Calculated properties

Crystal & Symmetry & System & Method & Remark & Formation energy per atom [eV/atom] & observed \\
\hline
In5GaP6 & Pm & - & GGA-PBE & - & -0.3 & - \\
Li$_8$SnO$_6$ & R-3 & - & SevenNet-0+D3(BJ) (machine-learned potential) & - & -2.0 & - \\
SnSi2Ge3 & Cc & - & PET-MAD-S 1.6 (machine-learned potential) & - & 0.0 & - \\
NaScZn$_4$P$_4$ & P2/m & - & GGA-PBEsol & - & -0.5 & - \\
BeCdNCl & P3m1 & - & GGA-PBEsol & - & -0.3 & - \\
Bi4Se3Te3 & - & sheet & PET-OMAD-S (machine-learned potential) & - & -0.3 & - \\
inverse perovskite Sr$_3$PbO & - & - & GGA-PBEsol & - & -1.5 & - \\
Pb2LaNbO6 & Pmm2 & - & LDA & doubtful: it includes the strain energy of another functional's geometry & -2.4 & - \\
FeCoPtNi & P4mm & - & r²SCAN & doubtful: it includes the strain energy of another functional's geometry & -0.1 & - \\
Pb$_2$Ti$_2$N$_3$F$_3$ & Pmmm & - & GGA-PBE & - & -1.4 & - \\
calomel (HgCl) & - & - & PET-MAD-S 1.6 (machine-learned potential) & doubtful: it includes the strain energy of another functional's geometry & -0.7 & formation enthalpy -63.13 kcal/mol for Hg2Cl2 (298 K) \\
Sn$_2$SeTe & R-3m & - & GGA-PBEsol & - & -0.4 & - \\
Ti2NbCN2 & P3m1 & - & PET-OMAD-S (machine-learned potential) & - & -1.5 & - \\
AuAlSSe & R3m & - & PET-OMat-S (machine-learned potential) & - & -0.4 & - \\
CuYS$_2$ & Pnma & - & MACE-MPA-0 (machine-learned potential) & doubtful: it includes the strain energy of another functional's geometry & -1.3 & - \\
SbGa3N2AsP & Cm & - & GGA-PBEsol & - & -0.1 & - \\